Task: estimate the r²SCAN+rVV10 result for rutile TiO2 ((100) film at -3% biaxial strain, space group Pnnm) (remark: not checked against measurements).
Answer: average length of the bonds to titanium 1.938 Å, min. Ti bond length 1.921 Å, Ti effective coordination number 6, largest titanium shift from the ideal position 0.00 Å and largest oxygen shift from the ideal position 0.11 Å

Task: estimate the r²SCAN+rVV10 result for α-PbO2-type TiO2 with 2 Ga for Ti and 1 W for Ti in 8 formula units (lowest arrangement found, stress-free, space group P1) (remark: not checked against measurements; the α-PbO2-type cell's phonons weren't tested).
Answer: average length of the bonds to titanium 1.933 Å, Ti effective coordination number 5.3, average length of the bonds to gallium 1.972 Å, Ga effective coordination number 5.8, average length of the bonds to tungsten 1.897 Å and W effective coordination number 5.6